First-principles data

Q: What does transition-state theory on HSE06-D3(BJ)//r2SCAN+rVV10 give for the reaction [C2F3O2]* + Hf(NMe2)4 → NMe2* + [C2F3O2]Hf(NMe2)3 (Hf(NMe2)4 = tetrakis(dimethylamido)hafnium) at a full inhibitor layer of CF3COOH (bound by CF3COOH + NH2* → C2O2F3* + NH3; 3.4 per nm²) on a-Si3N4 with 4.3 NH2/nm² and 4.3 NH/nm² (1.16 nm² cell, gas at 10 Pa) (remark: not checked against measurements; an unconfirmed saddle; its edge-sharing tetrahedra may be unusually reactive; one patch of a glass that a learned potential made; the slab has a lower form; with estimated vibrations)?
A: The base-10 logarithm of the per-site net rate in s⁻¹ at 150 °C, assuming no competing reactions is -34.4, the base-10 logarithm of the per-site net rate in s⁻¹ at 250 °C, assuming no competing reactions is -29.0 and the base-10 logarithm of the per-site net rate in s⁻¹ at 350 °C, assuming no competing reactions is -25.3.

Q: What does transition-state theory on optB88-vdW//r2SCAN+rVV10 give for the reaction O-H* + MoCp2H2 → O-MoH2(C5H5)* + CpH (MoCp2H2 = bis(cyclopentadienyl)dihydridomolybdenum) on amorphous SiO2 with 4.1 OH/nm² (1.45 nm² cell, gas at 10 Pa) (remark: r2SCAN+rVV10 missed its lab check on sticking probabilities; one patch of a glass that a learned potential made; the adsorbed and transition states count from slightly different forms of the surface; the product can fall back, so it assumes a further step that takes 1 s; the reference surface relaxed to a lower form; the slab has a lower form; with estimated vibrations)?
A: The base-10 logarithm of the per-site net rate in s⁻¹ at 150 °C, assuming no competing reactions is -5.7, the base-10 logarithm of the per-site net rate in s⁻¹ at 250 °C, assuming no competing reactions is -5.0, the base-10 logarithm of the per-site net rate in s⁻¹ at 350 °C, assuming no competing reactions is -3.8 and the base-10 logarithm of the per-site net rate in s⁻¹ at 450 °C, assuming no competing reactions is -2.9.

Task: estimate the transition-state theory on optB88-vdW//r2SCAN+rVV10 result for the reaction HfCp(NMe2)3 → Hf(C5H5)(NMe2)2* + NMe2* (HfCp(NMe2)3 = (cyclopentadienyl)tris(dimethylamido)hafnium) at a full inhibitor layer of butylamine (bound by BuNH2 → C4H10N* + ½ H2; 6.1 per nm²) on bare W(110) (1.48 nm² cell, gas at 10 Pa) (remark: not checked against measurements; a surface atom is drawn up, over an unknown barrier; from a constrained structure, not a true saddle; the final products' energy is unknown; with estimated vibrations).
Answer: base-10 logarithm of the per-site net rate in s⁻¹ at 150 °C, assuming no competing reactions -125.1, base-10 logarithm of the per-site net rate in s⁻¹ at 250 °C, assuming no competing reactions -102.5 and base-10 logarithm of the per-site net rate in s⁻¹ at 350 °C, assuming no competing reactions -87.2

Q: What does transition-state theory on ωB97M-V//r2SCAN+rVV10 give for the reaction O-[C4H12NSi]* + HfCp(NMe2)3 → O-Hf(C5H5)(NMe2)2* + [C4H12NSi]NMe2 (HfCp(NMe2)3 = (cyclopentadienyl)tris(dimethylamido)hafnium) at a full inhibitor layer of bis(dimethylamino)dimethylsilane (bound by SiMe2(NMe2)2 + H* → SiC4H12N* + C2H7N; 1.7 per nm²) on amorphous HfO2 with 6.7 OH/nm² (1.19 nm² cell, gas at 10 Pa) (remark: not checked against measurements; a higher saddle may lie on the way; an unconfirmed saddle; one patch of a glass that a learned potential made; other bonds change too; with estimated vibrations)?
A: The base-10 logarithm of the per-site net rate in s⁻¹ at 150 °C, assuming no competing reactions is -19.6, the base-10 logarithm of the per-site net rate in s⁻¹ at 250 °C, assuming no competing reactions is -17.2 and the base-10 logarithm of the per-site net rate in s⁻¹ at 350 °C, assuming no competing reactions is -15.6.

Task: estimate the transition-state theory on rev-vdW-DF2//r2SCAN+rVV10 result for the reaction Ru(C6H6)(chd) → C12H13Ru* + H* (by C-H scission; Ru(C6H6)(chd) = (benzene)(1,3-cyclohexadiene)ruthenium) at a full inhibitor layer of acetylacetone (enol) (bound by Hacac → C5H7O2* + ½ H2; 2.5 per nm²), less one molecule per cell, on clean Ru(0001) (1.57 nm² cell, gas at 10 Pa) (remark: not checked against measurements; a spectator ligand has slipped on or left its metal; assumes that the H is carried off; its electronic state is in doubt; with estimated vibrations).
Answer: base-10 logarithm of the per-site net rate in s⁻¹ at 150 °C, assuming no competing reactions -2.5, base-10 logarithm of the per-site net rate in s⁻¹ at 250 °C, assuming no competing reactions -2.3 and base-10 logarithm of the per-site net rate in s⁻¹ at 350 °C, assuming no competing reactions -2.1

Task: estimate the transition-state theory on rev-vdW-DF2//r2SCAN+rVV10 result for the reaction [CH3O3S]* + HfCp(NMe2)3 → NMe2* + [CH3O3S]Hf(C5H5)(NMe2)2* (HfCp(NMe2)3 = (cyclopentadienyl)tris(dimethylamido)hafnium) at a full inhibitor layer of methanesulfonic acid (bound by MeSO3H → CH3SO3* + ½ H2; 5.4 per nm²), less one molecule per cell, on clean Cu(111) (1.48 nm² cell, gas at 10 Pa) (remark: not checked against measurements; an unconfirmed saddle; the product can fall back, so it assumes a further step that takes 1 s; the reference layer relaxed to a lower form; with estimated vibrations).
Answer: base-10 logarithm of the per-site net rate in s⁻¹ at 150 °C, assuming no competing reactions -14.6, base-10 logarithm of the per-site net rate in s⁻¹ at 250 °C, assuming no competing reactions -12.5 and base-10 logarithm of the per-site net rate in s⁻¹ at 350 °C, assuming no competing reactions -12.5

Task: estimate the transition-state theory on rev-vdW-DF2//r2SCAN+rVV10 result for the reaction Mo(NtBu)2(NMe2)* + H2 → MoH(NtBu)(NHtBu)(NMe2)* on amorphous Al2O3 (7.2 OH per nm²) with Mo(NtBu)2(NMe2)2 chemisorbed at a surface O-H site as O-Mo(NtBu)2(NMe2)* after loss of one dimethylamine molecule (2.22 nm² cell, gas at 10 Pa) (remark: not checked against measurements; one patch of a glass that a learned potential made; the precursor's own reaction is doubtful; the product can fall back, so it assumes a further step that takes 1 s; the slab has a lower form; with estimated vibrations).
Answer: base-10 logarithm of the per-site net rate in s⁻¹ at 150 °C, assuming no competing reactions -15.6, base-10 logarithm of the per-site net rate in s⁻¹ at 250 °C, assuming no competing reactions -12.2, base-10 logarithm of the per-site net rate in s⁻¹ at 350 °C, assuming no competing reactions -11.6 and base-10 logarithm of the per-site net rate in s⁻¹ at 450 °C, assuming no competing reactions -11.6